Q: What does DFT (r2SCAN) give for a neutral Pd monovacancy (site 2 of 4) in tetragonal Pd9ZrCa2 (space group P4/mmm) (24-atom cell, chemical potentials of the pure elements)?
A: The formation energy is 0.93 eV.

Q: What does r2SCAN+SOC give for a neutral Mo monovacancy in trigonal MoTaC2 (space group P-3m1) (36-atom cell, chemical potentials of the pure elements) (remark: doubtful: it includes the strain energy of another functional's geometry)?
A: The formation energy is 4.65 eV.

Task: estimate the DFT-PBEsol result for a neutral Co-on-Al antisite (site 1 of 3) in orthorhombic Al5Co6Ti (space group Cmmm) (36-atom cell, chemical potentials of the pure elements).
Answer: formation energy 1.93 eV

Task: estimate the DFT-PBEsol result for a neutral Ta monovacancy in trigonal NbTaC (space group P3m1) (27-atom cell, chemical potentials of the pure elements).
Answer: formation energy 5.24 eV

Q: What does PET-MAD-S 1.6 (machine-learned potential) give for a neutral S-on-Se antisite (site 4 of 5) in trigonal Zn4Be2SSe5 (space group P3m1) (48-atom cell, chemical potentials of the pure elements)?
A: The formation energy is -0.44 eV.

Task: estimate the DFT (r2SCAN) result for a neutral Te vacancy in MgTl2SiTe4 (space group I-42m) (32-atom cell, from the pure elements) (remark: doubtful: it includes the strain energy of another functional's geometry).
Answer: formation energy 1.97 eV

Q: What does DFT (r2SCAN) give for a neutral Kr interstitial defect in monoclinic CuPdP2O7 (space group C2) (33-atom cell, chemical potentials of the pure elements) (remark: not the ground state; doubtful: it includes the strain energy of another functional's geometry)?
A: The formation energy is 1.93 eV.

Q: What does DFT (LDA) give for a neutral Nb monovacancy (site 2 of 2) in trigonal WNb2Se2Te4 (space group P3m1) (36-atom cell, chemical potentials of the pure elements) (remark: doubtful: it includes the strain energy of another functional's geometry)?
A: The formation energy is 2.61 eV.

Q: What does DFT (LDA) give for a neutral Ar interstitial defect in cubic ZnSc3O (space group Pm-3m) (40-atom cell, chemical potentials of the pure elements) (remark: doubtful: it includes the strain energy of another functional's geometry)?
A: The formation energy is 4.90 eV.

Task: estimate the PET-OMat-S (machine-learned potential) result for a neutral Al-on-Y antisite (17-fold site) in orthorhombic Al9Ru2Y3 (space group Immm) (28-atom cell, chemical potentials of the pure elements).
Answer: formation energy 2.25 eV

Task: estimate the MACE-MPA-0 (machine-learned potential) result for a neutral O vacancy in ReOCl4 (space group I4) (30-atom cell, from the pure elements) (remark: doubtful: it includes the strain energy of another functional's geometry).
Answer: formation energy 2.22 eV

Q: What does DFT (r2SCAN) give for a neutral Sn-on-Cd antisite in K2CdSn (space group Cmcm) (32-atom cell, from the pure elements)?
A: The formation energy is 0.55 eV.

Q: What does GAM give for a neutral Hg-on-S antisite in defect chalcopyrite Al2HgS4 (35-atom cell, chemical potentials of the pure elements) (remark: doubtful: it includes the strain energy of another functional's geometry)?
A: The formation energy is 4.06 eV.

Task: estimate the r2SCAN+SOC result for a neutral Ge-on-Sn antisite (next to 2 C) in Sn2Si6C5Ge3 (space group Pm) (32-atom cell, from the pure elements) (remark: doubtful: it includes the strain energy of another functional's geometry).
Answer: formation energy -1.18 eV

Task: estimate the DFT-PBEsol result for a neutral B monovacancy (7-fold site) in monoclinic VB3 (space group C2/m) (supercell size: 24 atoms, chemical potential limit: V-rich).
Answer: formation energy 2.04 eV

Q: What does SCAN+rVV10 give for a neutral Al monovacancy (2-fold site) in tetragonal Al5Rh (space group I4/mcm) (supercell size: 48 atoms, chemical potential limit: Al-rich) (remark: doubtful: it includes the strain energy of another functional's geometry)?
A: The formation energy is 1.86 eV.

Task: estimate the optPBE-vdW result for a neutral Sr monovacancy in tetragonal AgSrGe3 (space group I4mm) (25-atom cell, chemical potentials of the pure elements) (remark: doubtful: it includes the strain energy of another functional's geometry).
Answer: formation energy 2.66 eV

Task: estimate the DFT (r2SCAN) result for a neutral Ge monovacancy (next to 1 C) in hexagonal SnGe2C (space group P-6m2) (32-atom cell, chemical potentials of the pure elements).
Answer: formation energy 2.04 eV

Q: What does DFT (r2SCAN) give for a neutral Y monovacancy (8-fold site) in tetragonal AuRh3Y4 (space group P4/mmm) (32-atom cell, chemical potentials of the pure elements)?
A: The formation energy is 3.53 eV.

Q: What does hybrid DFT (HSE06) give for a neutral In-on-Pt antisite in Mg3RhPt2In3 (space group P31m) (54-atom cell, from the pure elements) (remark: doubtful: it includes the strain energy of another functional's geometry)?
A: The formation energy is 1.46 eV.

Task: estimate the MS0 result for a neutral Li interstitial defect in monoclinic MgCa5S6 (space group C2/m) (36-atom cell, chemical potentials of the pure elements) (remark: doubtful: it includes the strain energy of another functional's geometry).
Answer: formation energy 1.41 eV

Q: What does DFT (r2SCAN) give for a neutral As monovacancy (site 2 of 5) in triclinic Ga2In6P3As5 (space group P1) (32-atom cell, chemical potentials of the pure elements)?
A: The formation energy is 2.69 eV.

Q: What does DFT (r2SCAN) give for a neutral Cl monovacancy in rhombohedral TlO3Cl (space group R3m) (35-atom cell, chemical potentials of the pure elements) (remark: doubtful: the cell's symmetry or starting geometry may have kept it from a lower structure)?
A: The formation energy is 4.63 eV.

Q: What does DFT-PBEsol give for a neutral vanadium monovacancy in hexagonal VCsI3 (space group P6_3/mmc) (30-atom cell, chemical potentials of the pure elements) (remark: not the ground state)?
A: The formation energy is -0.70 eV.